{"formula": "Cu₂Au₂Ag", "sg": "C2/c, #15", "case": "(001) plane strained biaxially by +1.5%", "xc": "PET-OMat-S (machine-learned potential)", "volume [Å³ per atom]": 16}
{"formula": "CsLiSnS₂", "sg": "C2/m, #12", "xc": "PET-OMAD-S (machine-learned potential)", "E_form [eV/atom]": -1.0}
{"formula": "Mg₃In₂O₆", "sg": "R3m, #160", "xc": "PBEsol+D3", "volume [Å³ per atom]": 13}
{"formula": "Mg₂Ge₂P₃Bi", "sg": "C2, #5", "xc": "PBEsol", "remark": "doubtful", "one-third of the trace of the high-frequency dielectric tensor": 13.22, "directionally averaged long-wavelength refractive index": 3.636}
{"formula": "CdBe4S2Se3", "sg": "Imm2", "case": "+3% uniaxial strain along [010]", "xc": "r2SCAN", "static relative permittivity": 9}
{"formula": "Ba₂Cu₂HfSeS₄", "sg": "C2/m, #12", "xc": "HISS", "calculated E_gap [eV]": 1.2}
{"formula": "LiOH", "sg": "Ama2, #40", "measured": "LiOH (P4/nmm): refractive index = 1.46 (at 589 nm)", "xc": "HSE06+BSE", "binding energy Eb of the lowest-energy direct exciton [eV]": 1.226, "EX (lowest bright state) [eV]": 5.330, "refractive index n at 589 nm with electron-hole interaction": 1.651}
{"formula": "Al₆Si₅", "sg": "R3̄c, #167", "xc": "r2SCAN", "D_calc [g cm⁻³]": 2.369, "⟨dNN⟩ [Å]": 2.466, "a-axis lattice constant [Å]": 11.30, "cell parameter along the c axis [Å]": 11.50, "mean distance between the Si site and its first-shell neighbors [Å]": 2.528}
{"formula": "CdLaAuGa", "sg": "F4̄3m, #216", "xc": "r2SCAN", "D(E) averaged from about 0.2 eV below to about 0.2 eV above EF [states/eV per atom]": 0.383}
{"formula": "InZnF3", "sg": "Pm-3m", "xc": "mBJ", "hole conductivity effective mass (directional harmonic mean) [m_e]": 1.661}
{"formula": "TiPtS₄", "sg": "P3̄m1, #164", "xc": "rVV10", "C44 [GPa]": 16.51, "VRH Poisson's ratio": 0.241}
{"formula": "Sn₂Cd₂SeTe₃", "sg": "R3m, #160", "xc": "HSE06", "remark": "doubtful: it includes the strain energy of another functional's geometry", "E_form [eV/atom]": -0.4}